Calculated properties

crystal  symmetry  system  functional  remark  ΔE_f [eV]
Zn3SSeTe  P3m1  neutral S-on-Se antisite, 24-atom cell, from the pure elements  PBE+D3  doubtful: it includes the strain energy of another functional's geometry  -0.35
Sb4SeTe5  P-1, No. 2  neutral tellurium vacancy (VTe) (site 3 of 3), 30-atom simulation cell, with respect to the elemental phases  PBE+D3(BJ)  -  1.76
Al5GaN6  P31m  neutral Ga-on-Al antisite (site 1 of 2), 36-atom cell, from the pure elements  r2SCAN meta-GGA  doubtful: it includes the strain energy of another functional's geometry  2.03
LiCuGa2S4  I-42m, No. 121  neutral copper-on-lithium antisite (CuLi), 32-atom simulation cell, with respect to the elemental phases  optB86b-vdW  doubtful: it includes the strain energy of another functional's geometry  1.82
Mg3Cd3S3Te2Se  P31m  neutral Se-on-Te antisite, 36-atom cell, from the pure elements  MACE-MPA-0 (machine-learned potential)  -  -0.69
Ir2NiSi6  C2/m, No. 12  neutral nickel vacancy (VNi), 36-atom simulation cell, with respect to the elemental phases  DFT (PBEsol)  -  2.70
GeSi3  P1, No. 1  neutral silicon vacancy (VSi) (site 7 of 9), silicon-rich, 24 atoms/cell  DFT (PBEsol)  -  2.41
TaVN2  P3, No. 143  neutral vanadium vacancy (Vac_V) (site 3 of 3), 36-atom simulation cell, with respect to the elemental phases  DFT (PBEsol)  -  4.19
HfZrTa2O8  Pm  neutral O vacancy (next to 1 Hf, 1 Ta and 2 Zr), 24-atom cell, from the pure elements  r2SCAN meta-GGA  -  5.80
In4GaAs5  Cm, No. 8  neutral indium vacancy (VIn) (site 3 of 4), 30-atom simulation cell, with respect to the elemental phases  WC  doubtful: it includes the strain energy of another functional's geometry  3.43
Al3GaO6  Cm, No. 8  neutral oxygen vacancy (VO) (site 6 of 6), 30-atom simulation cell, with respect to the elemental phases  MACE-MPA-0 (machine-learned potential)  -  7.26
HfGe2  Cmcm  neutral Ge vacancy (6-fold site), 30-atom cell, Ge-rich  DFT (PBEsol)  -  1.03
GaAlN2  Pmc21, No. 26  neutral aluminum vacancy (VAl), 32-atom simulation cell, with respect to the elemental phases  PBE+D3(BJ)  doubtful: it includes the strain energy of another functional's geometry  9.44
Cd2PCl  R3m, No. 160  neutral chlorine vacancy (VCl), 28-atom simulation cell, with respect to the elemental phases  DFT (PBEsol)  -  2.39
KLiTe  P4/nmm, No. 129  neutral lithium-on-tellurium antisite (LiTe), in-plane strain: +1.5% biaxial, plane: (001), cell size: 24 atoms, μ_i = μ_i(pure element)  rSCAN  doubtful: it includes the strain energy of another functional's geometry  5.34
InGaAl2O6  R3, No. 146  neutral gallium vacancy (VGa), 40-atom simulation cell, with respect to the elemental phases  PBEsol+D3(BJ)  doubtful: it includes the strain energy of another functional's geometry  9.50
GeSi5N8  Pm, No. 6  neutral nitrogen vacancy (VN) (site 3 of 8), 42-atom simulation cell, with respect to the elemental phases  r2SCAN meta-GGA  doubtful: it includes the strain energy of another functional's geometry  6.00
SiO2  P1  neutral O vacancy (site 2 of 8), 24-atom cell, O-rich  SevenNet-l3i5 (machine-learned potential)  -  5.70
2H-aluminum nitride  -  neutral aluminum vacancy (VAl), 36-atom supercell at -0.5% equibiaxial strain parallel to (0001), N-rich growth conditions  MACE-MPA-0+D3(BJ) (machine-learned potential)  -  5.72
La4MgOS6  P63mc, No. 186  neutral sulfur vacancy (VS) (5-fold site), 24-atom simulation cell, with respect to the elemental phases  r2SCAN meta-GGA  -  4.46
Li2TaNbS6  R3  neutral Li vacancy (site 1 of 2), 30-atom cell, from the pure elements  optB86b-vdW  doubtful: it includes the strain energy of another functional's geometry  3.15
Li8SeS3  Pm-3m, No. 221  neutral lithium-on-selenium antisite (LiSe), 48-atom simulation cell, with respect to the elemental phases  PBE+D3(BJ)  doubtful: it includes the strain energy of another functional's geometry  6.59
SnGeSSe3  P3m1  neutral Ge interstitial, 24-atom cell, from the pure elements  PET-MAD-S 1.6+D3(BJ) (machine-learned potential)  -  0.24
InGaAlP3  P3m1, No. 156  neutral gallium vacancy (VGa) (site 1 of 2), 36-atom simulation cell, with respect to the elemental phases  PBE+D3  doubtful: it includes the strain energy of another functional's geometry  4.45
CuPt-ordered Ga2AsSb  R3m  neutral Sb vacancy, 52-atom cell, from the pure elements  DFT (PBE)  -  2.22
GeSiO4  P21  neutral O vacancy (site 2 of 4), 24-atom cell, from the pure elements  DFT (PBE)  doubtful: it includes the strain energy of another functional's geometry  2.93
BaScO2I  Cmcm, No. 63  neutral oxygen vacancy (VO), 30-atom simulation cell, with respect to the elemental phases  DFT (PBE)  doubtful: it includes the strain energy of another functional's geometry  5.98
Sn3GeO8  Immm, No. 71  neutral tin vacancy (VSn) (site 1 of 2), 24-atom simulation cell, with respect to the elemental phases  DFT (PBEsol)  -  12.17
Ga2PAs  C2, No. 5  neutral gallium vacancy (VGa) (next to 2 As and 2 P), 36-atom simulation cell, with respect to the elemental phases  PET-OMat-S (machine-learned potential)  -  3.37
HfNbC2  Pmmn, No. 59  neutral hafnium vacancy (VHf), 32-atom simulation cell, with respect to the elemental phases  optB88-vdW  doubtful: it includes the strain energy of another functional's geometry  6.73
tetragonal STO  -  neutral strontium vacancy (VSr), 40-atom simulation cell, with respect to the elemental phases  DFT (PBE)  doubtful: it includes the strain energy of another functional's geometry  8.28
rock-salt NaCl  Fm-3m  neutral Na vacancy, 32-atom cell, Cl-rich  SevenNet-l3i5+D3(BJ) (machine-learned potential)  -  0.30